Li6Fe5O12 (C2)
functional: r²SCAN+U
magnetization: 0.67 T